harmonic transition-state theory on r2SCAN+rVV10//rev-vdW-DF2 run on dissociation of adsorbed CH₃CH into CH₂CH* and H* on Si-terminated Mo₅Si₃(110) (remark: the same calculation in rev-vdW-DF2 missed its lab check on barriers) finished: log10 kf(200 °C) in s⁻¹ = 4.1, log10 kf(300 °C) in s⁻¹ = 5.6, log10 kf(400 °C) in s⁻¹ = 6.6, log₁₀(k_−1/s⁻¹), reverse step, per site with θ = 1 for each reacting adsorbate, T = 300 °C = 4.7
transition-state theory on optB88-vdW//r2SCAN+rVV10 run on amorphous SiO2 with 4.1 OH per nm², MoO2Cl2 adsorbed on a full inhibitor layer of butyl(dimethylamino)dimethylsilane (bound by SiMe2(nBu)(NMe2) + H* → SiC6H15* + C2H7N; 2.1 per nm²), less one molecule per cell,, 1.45 nm² cell, gas at 10 Pa (remark: not checked against measurements; one patch of a glass that a learned potential made; the slab has a lower form; with estimated vibrations) finished: log10 of the equilibrium site occupancy (fraction of sites) by the intact molecule at 400 °C, neglecting reactions = -7.8
PBE0-D3(BJ)//ωB97X-D3(BJ) run on reactant complex of the gas-phase reaction Zr(N(CH3)2)4 + SiH3OH → Zr(N(CH3)2)3(OSiH3) + HN(CH3)2, singlet; second reactant: a molecular model of a lone silanol, in its smallest model; surface modeled: silica (remark: not checked against measurements) finished: H(298 K) − ΣH(free reactants, 298 K) = -65.5 kJ/mol
LAK on r2SCAN geometries run on glassy InGaZnO₄, O atom (bonded to 2 In, 1 Ga and 1 Zn; 2.89 Å from the defect) at interstitial H (charge -1; as H on metal; nearest metals Ga at 1.8 Å, In at 1.9 Å, Ga at 2.7 Å, Zn at 3.0 Å and In at 3.1 Å) (remark: such values missed their lab check; a learned potential made the glass; usually not the lowest form at this charge) finished: C_Q(¹⁷O) = 3.27 MHz
r2SCAN+rVV10 run on Al₃O₃N with an amorphous structure, one H2 molecule, at rest in the lowest-energy site of one cell, centered 2.21 Å from the nearest atom of the pristine glass, shortest contact H–O 2.04 Å (remark: a learned potential made the glass; for the intact gas, which may also react with the glass) finished: largest harmonic wavenumber of the guest species with the host immobilized = 4300 cm-1, 2nd largest harmonic wavenumber of the guest species with the host immobilized = 830 cm-1, 3rd highest guest harmonic frequency in the frozen-host approximation = 720 cm-1, harmonic vibrational frequency of the guest's 4th highest mode with the glass atoms frozen = 670 cm-1, harmonic vibrational frequency of the guest's 5th highest mode with the glass atoms frozen = 610 cm-1, harmonic vibrational frequency of the guest's 6th highest mode with the glass atoms frozen = 510 cm-1
r2SCAN-D4/SMD//B3LYP-D4 with no outer waters run on aqueous-phase reaction [Ni(H₂O)₆]²⁺ + C₂H₈N₂ → [Ni(C₂H₈N₂)(H₂O)₄]²⁺ + 2 H₂O, ligand, in any protonation state: ethylenediamine (remark: the same calculation in ωB97M-V/SMD missed its lab check; the method's mean absolute error on like measurements is 8.8 log units) finished: log₁₀ K_bind (25 °C) = 14.2
DFT-r2SCAN run on NiSi in No. 62, point defect Nb_Ni (remark: not checked against measurements) finished: ΔEf relative to the most stable Nb site (Ni-rich limit set by E_f = 0 for a native defect) = 1.35 eV, ΔEf relative to the most stable Nb site (Si-rich limit set by E_f = 0 for a native defect) = 0.00 eV, relative formation energy of Nb (most stable site = 0) at chemical potentials midway between the two limits = 0.00 eV
DFT-HSE06 run on monoclinic HfO₂ in No. 14, (Hᵢ + C_O) complex, on O bonded to 3 Hf at 2.08 Å on average, magnetization 0 μB per cell at charge +1 and 1 μB per cell at charge 0 (remark: it has rearranged away from the named sites; a lower electronic state was found; one charge is never the lowest (negative U); from an extrapolated curve; such values missed their lab check) finished: structural relaxation energy of the q = 0 state from the atomic positions of the q = +1 state = 3.42 eV
transition-state theory on r2SCAN+rVV10 with RPBE's prefactor run on individual molybdenum atom adsorbed on Co(0001) with 1/4 ML of molybdenum embedded in the first atomic layer (remark: not checked against measurements; the added element's arrangement is assumed) finished: hopping rate per path in the easiest direction at 25 °C = 6.4e+08 s⁻¹, hopping rate per path in the easiest direction at 100 °C = 3.6e+09 s⁻¹, hopping rate per path in the easiest direction at 250 °C = 2.6e+10 s⁻¹, hopping rate per path in the easiest direction at 400 °C = 7.7e+10 s⁻¹
r2SCAN+rVV10 run on clean Mo(110) surface, reaction Hhfac → C5HF6O2* + H* (by C-H scission; Hhfac = hexafluoroacetylacetone (enol)), 1.12 nm² supercell (remark: this method missed its lab check on barriers) finished: Ea from the adsorbed state = 0.71 eV, saddle-point energy relative to the isolated reactants = -2.94 eV
DD-PBE0 run on interstitial hydrogen in amorphous indium zinc oxide (In:Zn = 1:1), mean over samples, EF = E_CBM, vs. ½H₂ (remark: a learned potential made the glass; not checked against measurements) finished: formation energy at the most stable site in charge state +1 = -1.09 eV, formation energy at the most stable site in charge state -1 (hydride only at charge -1) = 0.56 eV
r2SCAN+rVV10 run on organosilicate glass (SiCOH) with two methyl groups to three Si (modelled as Si27C18O45H54), reaction Si-O + H2 → Si-H + H-O of one molecule with one Si-O bond, at one 1.63 Å bond picked for a low product, with the attacked Si bonded to 3 O and 1 C, and the leaving O to 2 Si at an angle of 140° to the bond (remark: this method missed its lab check on reaction energies; the glass is a bond-switching model) finished: ΔG of reaction at 25 °C, 1 bar per gas = 1.37 eV, ΔG of reaction at 400 °C, 1 bar per gas = 1.84 eV, ΔG of reaction at 900 °C, 1 bar per gas = 2.45 eV
r2SCAN + a Boltzmann-Landauer line model run on a polycrystalline C54 TiSi2 interconnect line with no liner, trench twice as deep as wide, 295 K, diffuse walls, grains as long as the conductor is wide (remark: not checked against measurements; some of the line model's inputs missed their lab checks) finished: R/L at 8 nm trench width = 3760 Ω/μm, R/L at 10 nm trench width = 2030 Ω/μm, R/L at 15 nm trench width = 682 Ω/μm, R/L at 20 nm trench width = 321 Ω/μm, R/L at 50 nm trench width = 33.6 Ω/μm
RPBE//rev-vdW-DF2 run on decomposition of adsorbed CNC(CH₃)NC to adsorbed CH₃CNC and adsorbed CN on the Ru(0001) surface finished: ETS − EIS, with the adsorbed reactant as initial state = 1.89 eV
DFT-r2SCAN run on Si, (Te_Si + C_Si) complex, charge 0, C3v symmetry, local vibrational mode: the only one, 2-fold degenerate finished: Δω_harm (¹²C→¹³C at defect C) = -24.5 cm-1
PBEsol ΔSCF on r2SCAN geometries run on orthorhombic Hf₀.₅Zr₀.₅O₂ capacitor with TiN(111) electrodes and an excess of 5.6 oxygen atoms per nm², Zr atom (bonded to 6 O at 2.06 to 2.38 Å; 2.1 Å from the defect's centre; 2.8 Å into the orthorhombic Hf0.5Zr0.5O2 from the electrode's outer plane that the polarization points away from) at an O vacancy (3.8 Å into the orthorhombic Hf0.5Zr0.5O2 from the electrode's outer plane that the polarization points away from) in a stack (remark: atoms' shifts narrowly missed their lab check; one small model of the interface; the oxide has a head-to-head domain wall; a final state screened by an electron from the metal, up to 1 eV under the poorly screened one; the oxide's binding energies are probably too high) finished: EB^F(Zr 3d, solid) − EB^V(Zr 3d, ZrF₄ gas) = -9.30 eV
DFT-HSE06 run on ordered Hf₀.₅Zr₀.₅O₂ in No. 65, point defect Fe_Zr (remark: this charge state isn't settled) finished: nearest-neighbour Fe–O distance, charge state -2 = 2.11 Å, Δr(Fe) from the lattice site, q = -2 = 0.00 Å
harmonic free energies on RPBE//rev-vdW-DF2 run on an adlayer of NH3 on Al-terminated Al3Ta(110), 1.4 nm² cell (remark: not checked against measurements; rough, and ignores reactions) finished: θeq(200 °C, 10 Pa NH₃) = 0.0 per nm², θeq(300 °C, 10 Pa NH₃) = 0.0 per nm², θeq(400 °C, 10 Pa NH₃) = 0.0 per nm²
PBE0-D3(BJ) run on gaseous BaCp2 finished: permanent electric dipole moment = 4.17 D, HOMO level = -5.87 eV, theoretical ΔE_HOMO-LUMO = 4.83 eV, E_ZPVE = 433.9 kJ/mol, standard absolute molar entropy, 298 K = 444 J/(mol K), ω of the strongest IR band (harmonic) = 765 cm-1
HSE06 on r2SCAN+rVV10 geometries run on wz-ZnO, (0001) film strained biaxially by +1%, single-domain switching through the nonpolar layered hexagonal structure (remark: not checked against measurements) finished: polarization switching barrier = 235.6 meV per formula unit
DFT-r2SCAN run on Ge, (Oᵢ + Hᵢ) complex, at the measured lattice, charge +1, C2 symmetry, local vibrational mode: the 4th highest of 5 finished: Δω_harm (H→D at the defect) = -7.0 cm-1, ν(H)/ν(D) (harmonic, H → D at the defect) = 1.018, ν_harm(¹⁸O) − ν_harm(¹⁶O) for isotopic substitution of the defect O = -13.2 cm-1
r2SCAN-D4//ωB97X-D3(BJ) run on gas-phase reaction C6H5NH2 + Si(O)(OSiH3)2 → Si(OH)(OSiH3)2(NHC6H5), second reactant: a molecular model of a silanone, which is an Si=O; surface modeled: silica (remark: not checked against measurements) finished: ΔH‡(298 K) relative to separated reactants on the singlet surface = -92.9 kJ/mol
HSE06 on r2SCAN+rVV10 geometries run on LaScO₃ perovskite, (001)-oriented film under -1% biaxial strain, space group P21/m (remark: not checked against measurements) finished: theoretical bandgap = 5.9 eV
scalar-relativistic LDA run on an isolated pair of neutral Ba and Bi atoms, lowest electronic state found, head-on collision, by centre-of-mass energy (remark: not checked against measurements) finished: distance of closest approach at 300 eV = 1.065 Å, distance of closest approach at 1000 eV = 0.795 Å, distance of closest approach at 3000 eV = 0.583 Å
DFT-HSE06 run on a Ge dangling bond (backed by three Ge) near the interface of HfO2 on Ge(001), 0.4 Å into the Ge from interface 1, the upper (001) face of Ge against HfO2 (remark: one site in one model; this method failed its lab check on Si and SiC; includes rebonding) finished: defect level for the vertical transition from charge 0 to -1, measured from the germanium valence band edge = 0.40 eV, ionic relaxation energy in charge state -1 after a vertical transition from charge state 0 = 0.33 eV, offset ΔQ of the potential energy minima in the configuration coordinate diagram, 0/-1 = 4.4 amu^½ Å
r2SCAN+rVV10 run on ZrO₂ with the monoclinic P21/c structure, Ca acceptors on 3.12% of the cation sublattice, O-site vacancies (1.56%) providing charge compensation, on a (001) polar-phase template at -3% epitaxial strain, in its own energetically favored orientation, one Zr₃₁CaO₆₃ quasirandom configuration finished: mean Born dynamical charge of Ca = 2.60 e, mean Born dynamical charge of Zr = 5.29 e, mean Born dynamical charge of O = -2.64 e
ωB97M-V//ωB97X-D3(BJ) run on gaseous Ge(SiH3)4, name: tetrakis(silyl)germane finished: Si 3p contribution to the orbital occupied by the extra electron at the optimized anion geometry = 39 %, Si 3s contribution to the orbital occupied by the extra electron at the optimized anion geometry = 16 %, Ge 4p contribution to the orbital occupied by the extra electron at the optimized anion geometry = 15 %, Ge 4s contribution to the orbital occupied by the extra electron at the optimized anion geometry = 15 %, H 1s contribution to the orbital occupied by the extra electron at the optimized anion geometry = 11 %, fraction of the excess-electron orbital not spanned by the occupied free-atom shells at the anion equilibrium geometry = 5 %
DFT-r2SCAN run on ZrAu₃ in No. 59, r2SCAN-relaxed structure, a < c < b finished: ballistic conductance per unit area across the (111) plane = 0.519 ×10¹⁵ S/m²
DFT (LDA) run on bilayer of α-In2Se3-type Ga2S3 (fourfold side down) sliding from AbBcA BaAcB to AbBcA CbBaC stacking, anion positions in capital letters, lowest atomic plane first (remark: not checked against measurements; a change to the β form may be easier than sliding) finished: sliding barrier (out of AbBcA BaAcB stacking) = 16.09 meV per unit cell, sliding barrier per area (out of AbBcA BaAcB stacking) = 1.471 meV/Å², sliding barrier (out of AbBcA CbBaC stacking) = 12.93 meV per unit cell
rev-vdW-DF2 run on adsorbed cyclo[CH₂CH₂CHCHCH] on the Si-terminated Mo₃Si(110) surface finished: q_ads (Bader) = -0.60 e, work function change upon adsorption at one adsorbate per 1.35 nm² = -0.44 eV, upper end of the adsorbate's harmonic vibrational spectrum = 3120 cm-1
ωB97M-V without VV10//ωB97X-D3(BJ) run on gaseous Si(CH2SiMe3)(OMe)3, name: trimethoxy(trimethylsilylmethyl)silane finished: net dipole moment = 1.12 D
rev-vdW-DF2 run on monolayer H-MoTe2 on a polar monolayer of α-In2Se3-type Ga2S3, 1×1 on 1×1 cells, the polar layer strained to fit, as the polar layer's dipole switches from away from H-MoTe2 to toward it (remark: not checked against measurements) finished: energy difference per unit area (final minus initial) = 1.93 meV Å⁻², shift of the electrostatic potential in the vacuum above relative to that in the vacuum below = 2.673 V, change in the conduction band offset (H-MoTe2's edge minus the polar layer's) = -1.128 eV, change in the mean electrostatic potential at H-MoTe2's atoms relative to the polar layer's = 1.214 V